crystal; space group; system; method; remark; result
InGa₂AlAs₄; R3m; -; DFT (r2SCAN); without LO-TO splitting; highest Γ-point phonon frequency 368 cm^-1
MoRu3RhAl3; Amm2; -; rSCAN; doubtful: it includes the strain energy of another functional's geometry; E_form -0.7 eV per atom
ordered Hf₁.₅Zr₀.₅Sn; P4̄m2; -; DFT (r2SCAN); -; DOS near EF (about ±0.2 eV) 0.664 states/eV per atom
TiIrCu; Cmcm; under 5 GPa pressure; DFT (r2SCAN); -; volume 14 Å^3/atom
RhPdZnGa; P4mm; -; BEEF-vdW; -; volume 14 Å^3/atom
GeSH₂; Cm; -; DFT (LDA); -; calculated band gap 1.8 eV
HfPtNiIn; F4̄3m; -; DFT (PBEsol); -; lowest zone-centre optic mode frequency (negative when imaginary) 74.01 cm^-1
HfNb₂C₂N; P3m1; -; DFT (r2SCAN); -; ρ × λ parallel to the c axis 17.06 10⁻¹⁶ Ω m²
CdAl2Se4; Cccm; -; TPSS; doubtful: it includes the strain energy of another functional's geometry; E_form -0.7 eV per atom
SrPt₂GeAl; I4̄m2; -; DFT (r2SCAN); -; volume 20 Å^3/atom
ScInGa2N4; P3m1; at 3 GPa; DFT (PBEsol); -; "lowest zone-centre optic mode frequency (negative when imaginary) 74.58 cm^-1; lattice thermal conductivity (κxx + κyy + κzz)/3 at room temperature 49.18 W m⁻¹ K⁻¹; phonon thermal conductivity κph in the plane normal to c at room temperature 61.01 W m⁻¹ K⁻¹; phonon thermal conductivity along the c-axis at room temperature 25.53 W m⁻¹ K⁻¹; Tr(κL)/3 at room temperature with zero isotopic mass variance 51.34 W m⁻¹ K⁻¹"
NbPd₄; I4/m; -; DFT (r2SCAN); -; volume 15 Å^3/atom
Cd2ZnSe3; Cm; -; DFT (PBEsol); -; volume 26 Å^3/atom
WO₃; P4/nmm; shear strain of +3% between the [001] and [110] directions; hybrid DFT (HSE06); -; "average nearest-neighbor distance 1.807 angstrom; min. O–1NN distance 1.725 angstrom; maximum distance from O to its first-shell neighbors 1.889 angstrom"
CaF2-type PtGa₂; -; +2% [001] uniaxial strain; hybrid DFT (HSE06); -; "DOS near EF (about ±0.2 eV) 0.319 states/eV per atom; Fermi-surface average of vF 12.63 10⁵ m/s; E_strained − E_unstrained 1.410 meV atom⁻¹; σ_uniaxial (tensile > 0) 1.060 GPa"
NaBrF2; P63/mmc; -0.5% uniaxial strain along [0001]; DFT (PBEsol); -; calculated direct gap Eg,dir 1.582 eV
Ta₂Ti₃CN₄; P3m1; -; DFT (PBEsol); -; "DOS near EF (about ±0.2 eV) 0.591 states/eV per atom; spin polarisation near the Fermi level 24.62 %; shear modulus (VRH average) 126.2 GPa; Young's modulus (Voigt–Reuss–Hill average) 331.0 GPa; elastic stiffness constant C11 553.0 GPa; elastic stiffness constant C12 170.1 GPa"
Zr4Se3S; I4mm; -; LAK; doubtful: it includes the strain energy of another functional's geometry; energy of mixing ΔE_mix (reference states: ZrS and ZrSe, both in space group P4/nmm) 13.40 meV atom⁻¹
NaGeP; R3m; -; DFT (r2SCAN); -; electron band mass 0.29 mₑ
CoNi3Pd2; P3m1; -; DFT (r2SCAN); -; E_form 0.1 eV per atom
AlSiO₃; P3̄1m; -; DFT (LDA); doubtful: it includes the strain energy of another functional's geometry; E_form -3.0 eV per atom
Zr2MgIn; I4/mmm; -; DFT (r2SCAN); -; "phonon resistivity ρph perpendicular to c at room temperature 26.33 micro-ohm cm; ρph(300 K) along c 63.51 micro-ohm cm; electron-phonon interaction constant lambda 0.497; electron mean free path at room temperature 4.654 nm"
RbCdYBr₆; P312; -; r2SCAN+D3(BJ)-ATM; -; ε(0) 7
IrPt₂Pd; P4/mmm; -; hybrid DFT (HSE06); -; E_form 0.0 eV per atom